Fe3Ni [P4/mmm] by r2SCAN meta-GGA => net spin moment 2.3 μ_B/atom
O8RuTiV2 [Cm] by MACE-MPA-0 (machine-learned potential) (remark: without LO-TO splitting) => ω_max(Γ) 826 cm⁻¹
AsAuBiBr [R3m], uniaxially strained by +1.6% along [1-100], zero transverse strain by PBE+D3(BJ) => density of states within about 0.2 eV of the Fermi energy 0.118 states/eV per atom, E(ε) − E(0) 1.576 meV/atom, uniaxial stress (tension positive) 1.191 GPa
GaInTe3 [P63/mmc] by r2SCAN meta-GGA => ΔEf -0.2 eV atom⁻¹
AlB3N4 [Imm2] by PBE+D3(BJ) => volume 10 Å³ per atom
CoFe4Ni2Pt [P4mm] by EAM (force field) (remark: doubtful: it relaxed to a cell whose proportions differ from the given one's by over 8%) => volume 12 Å³ per atom
Ba2O6SnZr [P4/mmm] by rigid-ion Morse (force field) (remark: without LO-TO splitting) => ω_max(Γ) 846 cm⁻¹
Sc5AlN6 [Cm] by DFT-LDA (remark: doubtful: it includes the strain energy of another functional's geometry) => ΔEf -2.0 eV atom⁻¹